Tm2OsB6 [Pbam, no. 55], Os-189 Mossbauer data; r2SCAN; Os quadrupole coupling constant: 4.46 mm/s; EFG tensor eigenvalue Vzz for Os: 6.26 ×10²¹ V/m²; EFG asymmetry parameter η at the Os site: 0.79
Sr2LuOsO6 [P21/c, no. 14], Os-189 Mossbauer data; r2SCAN; Os quadrupole coupling constant: 0.68 mm/s; EFG tensor eigenvalue Vzz for Os: 0.95 ×10²¹ V/m²; EFG asymmetry parameter η at the Os site: 0.77
Sr2FeOsO6 [Fm-3m], 189Os Mössbauer spectrum; r2SCAN; Os quadrupole coupling constant: 0.13 mm/s; EFG tensor eigenvalue Vzz for Os: 0.185 ×10²¹ V/m²; EFG asymmetry parameter η at the Os site: 0.00
Ca2YOsO6 [P21/c, no. 14], Os-189 Mossbauer data; r2SCAN; Os quadrupole coupling constant: -2.18 mm/s; EFG tensor eigenvalue Vzz for Os: -3.06 ×10²¹ V/m²; EFG asymmetry parameter η at the Os site: 0.94
K3BiOs2O9 [P-3m1, no. 164], Os-189 Mossbauer data; r2SCAN; Os quadrupole coupling constant: -2.50 mm/s; EFG tensor eigenvalue Vzz for Os: -3.52 ×10²¹ V/m²; EFG asymmetry parameter η at the Os site: 0.00
KOsF8 [P4/nmm, no. 129], Os-189 Mossbauer data; r2SCAN; Os quadrupole coupling constant: -13.79 mm/s; EFG tensor eigenvalue Vzz for Os: -19.4 ×10²¹ V/m²; EFG asymmetry parameter η at the Os site: 0.00
TlEuOs2O8 [C2/c], 189Os Mössbauer spectrum; r2SCAN; Os quadrupole coupling constant: 20.68 mm/s; EFG tensor eigenvalue Vzz for Os: 29.0 ×10²¹ V/m²; EFG asymmetry parameter η at the Os site: 0.51
filled skutterudite PrOs4P12, Os-189 Mossbauer data; r2SCAN; Os quadrupole coupling constant: 13.70 mm/s; EFG tensor eigenvalue Vzz for Os: 19.2 ×10²¹ V/m²; EFG asymmetry parameter η at the Os site: 0.00
Ag3OsBr6Cl2 [C2/m, no. 12], Os-189 Mossbauer data; r2SCAN+rVV10; Os quadrupole coupling constant: -6.29 mm/s; EFG tensor eigenvalue Vzz for Os: -8.83 ×10²¹ V/m²; EFG asymmetry parameter η at the Os site: 0.63
HgOsBr6 [C2/c, no. 15], Os-189 Mossbauer data; r2SCAN+rVV10; Os quadrupole coupling constant: 6.25 mm/s; EFG tensor eigenvalue Vzz for Os: 8.77 ×10²¹ V/m²; EFG asymmetry parameter η at the Os site: 0.56
Ta3NbOs2 [Cmmm], 189Os Mössbauer spectrum; r2SCAN; Os quadrupole coupling constant: 11.75 mm/s; EFG tensor eigenvalue Vzz for Os: 16.5 ×10²¹ V/m²; EFG asymmetry parameter η at the Os site: 0.06
K3ScOs2O9 [P-3m1, no. 164], Os-189 Mossbauer data; r2SCAN; Os quadrupole coupling constant: -0.87 mm/s